Computed values

Calculations on Ca3OTe2 (C2/c, No. 15) with r²SCAN+rVV10 yield a ⟨q_Bader⟩(Ca) of 1.49 e, a ⟨q_Bader⟩(O) of -1.50 e and a ⟨q_Bader⟩(Te) of -1.49 e.

Calculations on DyRuSi (Pnma) with r2SCAN meta-GGA yield a ⟨q_Bader⟩(Dy) of 1.50 e, a ⟨q_Bader⟩(Ru) of -1.21 e and a ⟨q_Bader⟩(Si) of -0.28 e.

With r2SCAN meta-GGA, we obtain for Rb2Th(BO3)2 (R-3m, No. 166) a ⟨q_Bader⟩(Rb) of 0.86 e, a ⟨q_Bader⟩(Th) of 2.83 e, a ⟨q_Bader⟩(B) of 2.41 e and a ⟨q_Bader⟩(O) of -1.56 e.

Calculations on magnesium palladium copper germanide (MgPdCuGe) (F-43m, No. 216) with r2SCAN meta-GGA yield a ⟨q_Bader⟩(Mg) of 1.62 e, a ⟨q_Bader⟩(Pd) of -1.03 e, a ⟨q_Bader⟩(Cu) of -0.29 e and a ⟨q_Bader⟩(Ge) of -0.30 e.

Calculations on CmAs (Fm-3m, No. 225) with r²SCAN+rVV10 yield a ⟨q_Bader⟩(Cm) of 1.57 e and a ⟨q_Bader⟩(As) of -1.57 e.

Calculations on cesium sodium thallium iodide (CsNa3Tl2I6) (C2/m, No. 12) with r²SCAN+rVV10 yield a ⟨q_Bader⟩(Cs) of 0.79 e, a ⟨q_Bader⟩(Na) of 0.87 e, a ⟨q_Bader⟩(Tl) of 0.59 e and a ⟨q_Bader⟩(I) of -0.77 e.

With r2SCAN meta-GGA, we obtain for iron germanide (Fe11Ge5) (P4/mmm, No. 123) a ⟨q_Bader⟩(Fe) of 0.18 e and a ⟨q_Bader⟩(Ge) of -0.40 e.

Calculations on CoCrI6 (C2/c) with r²SCAN+U+rVV10 yield a ⟨q_Bader⟩(Co) of 0.89 e, a ⟨q_Bader⟩(Cr) of 1.24 e and a ⟨q_Bader⟩(I) of -0.36 e.